[r2SCAN+rVV10] monoclinic KCrSnSe4 [Pm, no. 6]: density ρ = 4.52 g cm⁻³, energy relative to the most stable decomposition products = -9 meV atom⁻¹, E_coh per atom = 3.58 eV atom⁻¹
[DFT (r2SCAN)] tetragonal Pt4Be3 [P4/mmm, no. 123]: density ρ = 15.61 g cm⁻³, energy relative to the most stable decomposition products = 4 meV atom⁻¹, E_coh per atom = 5.60 eV atom⁻¹, density of states at the Fermi energy = 0.25 per eV per atom
[DFT (r2SCAN)] triclinic MoRh2Al2Ge3 [P-1, no. 2]: density ρ = 7.72 g cm⁻³, energy relative to the most stable decomposition products = 195 meV atom⁻¹, E_coh per atom = 4.86 eV atom⁻¹, density of states at the Fermi energy = 0.22 per eV per atom
[DFT (r2SCAN)] CsCl-type YTl: density ρ = 9.00 g cm⁻³, energy relative to the most stable decomposition products = 30 meV atom⁻¹, E_coh per atom = 3.56 eV atom⁻¹, density of states at the Fermi energy = 0.69 per eV per atom
[r2SCAN+rVV10] Cs3SiS3 [C2/m]: density ρ = 3.68 g cm⁻³, energy relative to the most stable decomposition products = -5 meV atom⁻¹, E_coh per atom = 3.71 eV atom⁻¹
[r2SCAN+rVV10] Mg2SbN3 [Cmcm]: density ρ = 4.67 g cm⁻³, E_coh per atom = 4.01 eV atom⁻¹
[r2SCAN+rVV10] rhombohedral NaSnSe2 [R-3m, no. 166]: density ρ = 5.06 g cm⁻³, energy relative to the most stable decomposition products = 39 meV atom⁻¹, E_coh per atom = 3.29 eV atom⁻¹, density of states at the Fermi energy = 0.49 per eV per atom
[DFT (r2SCAN)] tetragonal Yb3Tl2H2 [I4/mmm, no. 139]: density ρ = 10.78 g cm⁻³, E_coh per atom = 2.76 eV atom⁻¹, density of states at the Fermi energy = 0.691 per eV per atom
[DFT (r2SCAN)] tetragonal SrCaCu4O4 [I-4m2, no. 119]: density ρ = 5.34 g cm⁻³, energy relative to the most stable decomposition products = 56 meV atom⁻¹, E_coh per atom = 4.61 eV atom⁻¹
[r2SCAN+rVV10] orthorhombic Ba3WO5Cl2 [Amm2, no. 38]: density ρ = 5.43 g cm⁻³, energy relative to the most stable decomposition products = 51 meV atom⁻¹, E_coh per atom = 5.87 eV atom⁻¹
[r2SCAN+rVV10] hexagonal Ca4Yb [P6_3/mmc, no. 194]: density ρ = 2.68 g cm⁻³, energy relative to the most stable decomposition products = 28 meV atom⁻¹, E_coh per atom = 2.20 eV atom⁻¹, density of states at the Fermi energy = 1.01 per eV per atom
[r2SCAN+rVV10] RaHfS3 [I4/mcm]: density ρ = 6.66 g cm⁻³, energy relative to the most stable decomposition products = -14 meV atom⁻¹, E_coh per atom = 5.65 eV atom⁻¹
[DFT (r2SCAN)] hexagonal Ca3Ag3Sb2P [P-62m, no. 189]: density ρ = 5.68 g cm⁻³, energy relative to the most stable decomposition products = 33 meV atom⁻¹, E_coh per atom = 3.39 eV atom⁻¹, density of states at the Fermi energy = 0.00 per eV per atom
[DFT (r2SCAN)] HfGaAlSi [I-4m2]: density ρ = 7.82 g cm⁻³, E_coh per atom = 4.67 eV atom⁻¹, density of states at the Fermi energy = 0.20 per eV per atom
[optB86b-vdW] tetragonal Li9Cu4Cl7 [P4/mmm, no. 123]: density ρ = 2.93 g cm⁻³, density of states at the Fermi energy = 0.121 per eV per atom
[DFT (r2SCAN)] triclinic K2Ca3Si3O10 [P-1, no. 2]: density ρ = 3.00 g cm⁻³, energy relative to the most stable decomposition products = -6 meV atom⁻¹, E_coh per atom = 5.86 eV atom⁻¹
[r2SCAN+rVV10] orthorhombic LuSn2 [Cmcm, no. 63]: density ρ = 9.29 g cm⁻³, energy relative to the most stable decomposition products = -26 meV atom⁻¹, E_coh per atom = 4.40 eV atom⁻¹, density of states at the Fermi energy = 0.37 per eV per atom
[DFT (r2SCAN)] orthorhombic SnSe [Pmn2_1, no. 31]: density ρ = 5.55 g cm⁻³, energy relative to the most stable decomposition products = 39 meV atom⁻¹, E_coh per atom = 3.31 eV atom⁻¹; vs experimental value: SnSe (Pnma): density 6.179 g/cm³ (273 K), cohesive energy 619 kJ/mol (heats of formation)
[DFT (r2SCAN)] triclinic Hf3F11 [P1, no. 1]: density ρ = 6.87 g cm⁻³, E_coh per atom = 5.98 eV atom⁻¹
[DFT (r2SCAN)] monoclinic Sr3Nb6Si4O26 [Cm, no. 8]: density ρ = 4.17 g cm⁻³, energy relative to the most stable decomposition products = 52 meV atom⁻¹, E_coh per atom = 6.55 eV atom⁻¹
[r2SCAN+rVV10] orthorhombic Zn2(NH2)F3 [P222_1, no. 17]: density ρ = 3.84 g cm⁻³, E_coh per atom = 3.53 eV atom⁻¹
[DFT (r2SCAN)] Pb2MgF6 [Aea2]: density ρ = 7.41 g cm⁻³, energy relative to the most stable decomposition products = -4 meV atom⁻¹, E_coh per atom = 4.39 eV atom⁻¹
[r2SCAN+rVV10] hexagonal Zr2SbN [P6_3/mmc, no. 194]: density ρ = 7.62 g cm⁻³, energy relative to the most stable decomposition products = 128 meV atom⁻¹, E_coh per atom = 6.19 eV atom⁻¹, density of states at the Fermi energy = 0.40 per eV per atom
[DFT (r2SCAN)] tetragonal KVWO6 [P4_1, no. 76]: density ρ = 4.65 g cm⁻³, energy relative to the most stable decomposition products = 15 meV atom⁻¹, E_coh per atom = 5.81 eV atom⁻¹